Calculated properties

compound & space group & system & method & remark & result \\
\hline
La3FeO6 & Cmc21 & N substituting for O (site 3 of 4), 4.17% N & DFT-PBEsol & - & net spin magnetisation per cell 19 μ_B; largest local magnetic moment (spin contribution) 3.741 μ_B \\
cubic Al$_{7}$Cr & Fm-3m, cubic & neutral aluminum vacancy (VAl) (next to 10 Al and 2 Cr), 32-atom simulation cell & AM05 & doubtful & net spin magnetisation per cell 11.97 μ_B \\
GaAl2P3 & P3m1 & neutral Ga vacancy (site 2 of 2), 48-atom cell & PBEsol+D3(BJ) & doubtful: the moment doesn't fit the electron count, so bands are partly filled on this k-mesh & net spin magnetisation per cell 1.218 μ_B; largest local magnetic moment (spin contribution) 0.199 μ_B \\
trigonal Ag$_{3}$FrS$_{2}$ & P-3m1, trigonal & phosphorus substitutional on sulfur (PS), substitution level 1/12 & DFT-r2SCAN & - & net spin magnetisation per cell 1 μ_B; largest local magnetic moment (spin contribution) 0.274 μ_B \\
ilmenite magnesium titanate & - & silicon substitutional on magnesium (SiMg), substitution level 1/8 & LDA+U & - & net spin magnetisation per cell 2 μ_B; largest local magnetic moment (spin contribution) 0.359 μ_B \\
orthorhombic GaO$_{8}$RuSr$_{4}$ & Cmmm, orthorhombic & sodium substitutional on strontium (NaSr) (site 2 of 2), 25% Na substitution & DFT (LDA) & not the ground state; doubtful: the moment doesn't fit the electron count, so bands are partly filled on this k-mesh & net spin magnetisation per cell 1.9 μ_B; largest local magnetic moment (spin contribution) 0.872 μ_B \\
monoclinic ordered In$_{0.4}$Al$_{0.6}$P & Cm, monoclinic & neutral indium-on-phosphorus antisite defect (InP) (site 5 of 5), 30-atom simulation cell & RS-DDH & - & net spin magnetisation per cell 2 μ_B; largest local magnetic moment (spin contribution) 0.333 μ_B \\
tetragonal potassium tetrafluorobromate & I4/mcm, tetragonal & barium substitutional on potassium (BaK), substitution level 1/4 & PBEsol+D3(BJ) & - & net spin magnetisation per cell 1 μ_B; largest local magnetic moment (spin contribution) 0.260 μ_B \\
rhombohedral Al$_{5}$As$_{2}$P$_{2}$Sb & R3m, rhombohedral & silicon substitutional on phosphorus (SiP) (site 1 of 2), substitution level 1/8 & r2SCAN+rVV10 & doubtful: the moment doesn't fit the electron count, so bands are partly filled on this k-mesh & net spin magnetisation per cell 0.556 μ_B; largest local magnetic moment (spin contribution) 0.061 μ_B \\
tetragonal BaN$_{2}$Zr & I-42d, tetragonal & carbon substitutional on nitrogen (CN), 6.25% C substitution & vdW-DF-C09 & - & net spin magnetisation per cell 0.999 μ_B; largest local magnetic moment (spin contribution) 0.449 μ_B \\
CdI2-type hafnium diselenide & - & ruthenium substitutional on hafnium (RuHf), 11.1% Ru substitution & rVV10 & doubtful: the moment doesn't fit the electron count, so bands are partly filled on this k-mesh & net spin magnetisation per cell 1.654 μ_B; largest local magnetic moment (spin contribution) 0.852 μ_B \\
triclinic N$_{6}$Zn & P1, triclinic & neutral chlorine interstitial defect (Cl$_{i}$), 28-atom simulation cell & DFT-PBEsol & - & net spin magnetisation per cell 1 μ_B; largest local magnetic moment (spin contribution) 0.090 μ_B \\
orthorhombic Bi$_{2}$Ca$_{2}$O$_{7}$ & Imma, orthorhombic & zirconium substitutional on bismuth (ZrBi) (site 1 of 2), substitution level 1/8 & r2SCAN+D3(BJ) & - & net spin magnetisation per cell 1 μ_B; largest local magnetic moment (spin contribution) 0.336 μ_B \\
orthorhombic CsPS$_{3}$ & Immm, orthorhombic & antimony substitutional on sulfur (SbS) (5-fold site), substitution level 1/18 & HLE17 & - & net spin magnetisation per cell 1.002 μ_B; largest local magnetic moment (spin contribution) 0.388 μ_B \\
tetragonal IrO$_{4}$Rb$_{4}$ & I4/m, tetragonal & neutral oxygen vacancy (VO), 36-atom simulation cell & r2SCAN+rVV10 & not the ground state & net spin magnetisation per cell 8 μ_B; largest local magnetic moment (spin contribution) 1.282 μ_B \\
monoclinic BaF$_{8}$Fe$_{2}$ & C2, monoclinic & chlorine substitutional on fluorine (ClF) (site 2 of 4), substitution level 1/24 & r2SCAN+rVV10 & - & net spin magnetisation per cell 0.000 μ_B; largest local magnetic moment (spin contribution) 4.123 μ_B \\
B1 zinc oxide & - & vanadium substitutional on zinc, 12.5% V substitution & mBJ & - & net spin magnetisation per cell 3 μ_B; largest local magnetic moment (spin contribution) 2.700 μ_B \\
cubic nickel orthosilicate & Fd-3m, cubic & hydrogen substitutional on oxygen (HO), 12.5% H substitution & DFT-r2SCAN & - & net spin magnetisation per cell 7 μ_B; largest local magnetic moment (spin contribution) 1.698 μ_B \\
monoclinic As$_{2}$Ba$_{4}$ClI & P2/m, monoclinic & neutral chlorine vacancy (VCl), 32-atom simulation cell & DFT-r2SCAN & - & net spin magnetisation per cell 1 μ_B; largest local magnetic moment (spin contribution) 0.019 μ_B \\
rhombohedral Ba$_{6}$Ni$_{5}$O$_{15}$ & R32, rhombohedral & arsenic substitutional on nickel (AsNi) (site 2 of 3), substitution level 1/5 & DFT-PBEsol & - & net spin magnetisation per cell 3 μ_B; largest local magnetic moment (spin contribution) 1.456 μ_B \\
cubic AlNiPdRh & F-43m, cubic & neutral palladium-on-aluminum antisite defect (PdAl), 32-atom simulation cell & DFT-PBEsol & doubtful & net spin magnetisation per cell 7.831 μ_B \\
rhombohedral AsGa$_{7}$P$_{6}$ & R3m, rhombohedral & germanium substitutional on gallium (GeGa) (site 6 of 7), substitution level 1/21 & r2SCAN+rVV10 & doubtful & net spin magnetisation per cell 0.250 μ_B; largest local magnetic moment (spin contribution) 0.039 μ_B \\
chalcopyrite silver aluminum selenide & - & vanadium substitutional on silver, 10% V substitution & DFT-r2SCAN & - & net spin magnetisation per cell 3.929 μ_B; largest local magnetic moment (spin contribution) 2.998 μ_B \\
monoclinic Al$_{7}$As$_{7}$InP & Cm, monoclinic & neutral arsenic vacancy (VAs) (site 4 of 5), 32-atom simulation cell & DFT-PBEsol & doubtful: the moment doesn't fit the electron count, so bands are partly filled on this k-mesh & net spin magnetisation per cell 0.867 μ_B; largest local magnetic moment (spin contribution) 0.078 μ_B \\
orthorhombic ordered Rb$_{0.5}$Li$_{0.5}$Br & Immm, orthorhombic & neutral lithium vacancy (VLi), 40-atom simulation cell & v2-sregTM & - & net spin magnetisation per cell 1 μ_B; largest local magnetic moment (spin contribution) 0.328 μ_B \\
monoclinic AlInPSb & Cm, monoclinic & neutral phosphorus vacancy (VP) (site 2 of 4), 32-atom simulation cell & mBEEF & doubtful: the moment doesn't fit the electron count, so bands are partly filled on this k-mesh & net spin magnetisation per cell 0.893 μ_B; largest local magnetic moment (spin contribution) 0.094 μ_B \\
rhombohedral ordered MgSe$_{0.25}$Te$_{0.75}$ & R3m, rhombohedral & bismuth substitutional on selenium (BiSe), substitution level 1/4 & mBEEF & - & net spin magnetisation per cell 1.001 μ_B; largest local magnetic moment (spin contribution) 0.312 μ_B \\
TmAl3B4O12 & R32 & neutral B vacancy (site 1 of 2), 40-atom cell & MVS & - & net spin magnetisation per cell 7 μ_B; largest local magnetic moment (spin contribution) 2.729 μ_B \\
rhombohedral AlBiO$_{3}$ & - & copper substitutional on aluminum (CuAl), substitution level 1/8 & DFT-r2SCAN & - & net spin magnetisation per cell 1.999 μ_B; largest local magnetic moment (spin contribution) 0.976 μ_B \\
MgVO2 & I41/amd & Ca substituting for Mg, 1 in 8 & BLYP & - & net spin magnetisation per cell 0.001 μ_B; largest local magnetic moment (spin contribution) 2.364 μ_B \\
Cl$_{3}$INV & - & sulfur substitutional on chlorine (S$_{Cl}$) (site 3 of 3) in a sheet, 16.7% S substitution & optPBE-vdW & doubtful & net spin magnetisation per cell 0.498 μ_B; largest local magnetic moment (spin contribution) 0.107 μ_B \\
A-gadolinium oxide & - & nitrogen substitutional on oxygen (NO) (6-fold site), substitution level 1/18 & DFT-r2SCAN & - & net spin magnetisation per cell 85 μ_B; largest local magnetic moment (spin contribution) 6.909 μ_B \\